Calculated properties

crystal; symmetry; system; functional; remark; result
unsupported 6-cation-layer ZrO2 (101) slab cleaved from the tetragonal P42/nmc phase; -; orientation given for a 3.6 × 3.6 × 5.2 Å bulk cell, uncapped, samarium doping in the second cation plane, 2 Sm in place of Zr with 1 oxygen vacancy per 45 Å² cell; r2SCAN+rVV10; "this method missed its lab check; the doped film is only metastable with the dopants in the middle"; segregation energy from the film center, negative if favorable -0.433 eV per Sm
reaction Co(s) + Al(CH3)3(g) → CoAl(s) + 3/4 C(s) + 9/4 CH4(g); -; -; rev-vdW-DF2; this method missed its lab check, putting depositions too far uphill; "ZPE-uncorrected reaction energy (electronic energies only) -2.48 eV; Gibbs free energy change at 200 °C for gaseous reactants and products each at 1 bar -2.77 eV; Gibbs free energy change at 300 °C for gaseous reactants and products each at 1 bar -2.83 eV; Gibbs free energy change at 400 °C for gaseous reactants and products each at 1 bar -2.89 eV"
V_O + S near the interface of a-HfO2 on a-InGaZnO4; -; d_int = 5.7 Å (in a-HfO2, from interface #1); DFT-r2SCAN; "one site in one model; one charge is only metastable; the defect moves or rebonds away from this site; includes a wider rearrangement of the stack; its depth differs with its charge; the same calculation in HSE06 missed its lab check"; (+2/+1) charge transition level above the a-InGaZnO4 VBM 2.64 eV
fragmentation of adsorbed CH2CCHCCH into CH2CCH and CHC adspecies on Al-terminated NiAl(100); -; -; harmonic transition-state theory on optB88-vdW//rev-vdW-DF2; the same calculation in rev-vdW-DF2 missed its lab check on barriers; "decadic logarithm of the forward rate coefficient in s⁻¹ at 200 °C -0.8; decadic logarithm of the forward rate coefficient in s⁻¹ at 300 °C 1.7; decadic logarithm of the forward rate coefficient in s⁻¹ at 400 °C 3.4; log10 of the reverse rate coefficient in s⁻¹ per surface site at 300 °C, for unit coverages of the reacting species -1.0; base-10 logarithm of the reactive sticking coefficient at 300 °C 0.0"
SiGe (F-43m) with Zn on 3.12% of the Ge sites (7.3×10²⁰ cm⁻³); -; ordered alloy, periodic array of neutral dopants, at the undoped r2SCAN lattice, no spin-orbit coupling; LAK on r2SCAN geometries; "the same calculation in HSE06 missed its lab check; the band is ill-defined at some k-points; the mass is rough, as the band is strongly mixed"; "free-hole optical mass m_opt 0.386 mₑ; unscreened plasma frequency 2.29 eV"
Al2O3-covered, gallium-terminated GaSb(001); -; "O atom (bonded to 3 Al at 1.77 to 1.93 Å; 4.6 Å into the amorphous Al2O3 from the interface) in a stack"; DFT-HSE06; one small model of the interface; ground-state intrinsic atomic orbital (IAO) charge on the oxygen atom -0.90 e
amorphous SiO2 with 1.4 free OH per nm²; -; ligand transfer O* + PF5 → O-PF4* + F*, which hands F to a top Si atom (originally bonded to 4 O), surface unit cell of 1.45 nm²; RPBE//r2SCAN+rVV10; "not checked against measurements; one patch of a glass that a learned potential made; other bonds change too; the site is in a strained three-membered ring; the surface is metastable, as it has a lower form"; energy barrier for the back reaction 1.78 eV
diamond(100)-(2×1) with one H per dimer atom, HCl coverage 1.0 nm⁻²; -; surface unit cell of 1.01 nm²; r2SCAN+rVV10; a rebuilt layer, which a real surface needn't reach; "mean Bader charge before modification of surface C bonded to 1 Cl of the added atoms 0.01 e; avg. Bader partial charge, surface C carrying 1 added Cl, after modification 0.10 e; mean C–C back-bond length before modification, for back bonds that stay intact, surface C bonded to 1 of the added Cl 1.566 Å; final mean length of surviving C–C back bonds at surface C coordinated by 1 added Cl 1.575 Å"
CuCl(110) surface; -; ligand transfer Cl* + Hacnac → acnac* + HCl (acnac = 4-iminopent-2-en-2-olate), which hands acnac to a top Cu atom (originally bonded to 3 Cl), surface unit cell of 1.60 nm²; RPBE//r2SCAN+rVV10; "not checked against measurements; the whole slab distorted, so it may not be the real surface"; ΔE (separated reactants → separated products, most stable surface structure found) 1.27 eV
interstitial O near SiO2 on polar GaN faces; -; in GaN, 0.1 Å from the Ga-face GaN(0001)/SiO2 interface (no. 1), bonded to 2 Si for q = 0 and 2 Ga for q = -2; HISS; "one site in one model; the defect moves or rebonds away from this site; the same calculation in HSE06 missed its lab check"; spacing of the (q/q−1) and (q+1/q) charge transition levels, U_eff = ε(q/q−1) − ε(q+1/q), at q = -1 0.06 eV
alpha-Al2O3; R-3c; Hf on Al's site next to a vacancy of O, charge -1, spin 1, about C1 symmetry, nucleus: O with 4 Al at 1.86 to 1.96 Å, 3.44 Å from the atom with the most spin; DFT-HSE06; the ground state is unsure; "Fermi contact hyperfine coupling a_iso of ¹⁷O -16.4 MHz; axial component of the ¹⁷O hyperfine tensor, (A∥ − A_iso)/2 -1.69 MHz; ¹⁷O nuclear quadrupole coupling e²Qq/h 2.08 MHz; nuclear quadrupole coupling asymmetry η 0.68; net spin within the atom's Voronoi cell 0.037 electrons; s-projected spin magnetization within the atom's PAW sphere 0.003 electrons"
a-Ga-Zn-O (cation ratio Ga:Zn = 1:1); -; "O atom (of a hydroxyl; neighbours Ga at 1.88 Å (which has 4 O), Ga at 1.90 Å (4 O); H at 1.003 Å; 1.0 Å from the defect) at interstitial H (charge +1; as a hydroxyl; nearest metals Ga at 2.4 Å, Ga at 2.5 Å, Zn at 2.8 Å, Zn at 2.8 Å and Ga at 3.0 Å)"; r2SCAN with half a core hole; "such values missed their lab check; a learned potential made the glass"; "O K-edge XANES onset shift (same atom, with defect minus without) 2.59 eV; O K-edge XANES centroid shift (same atom, with defect minus without) 1.60 eV"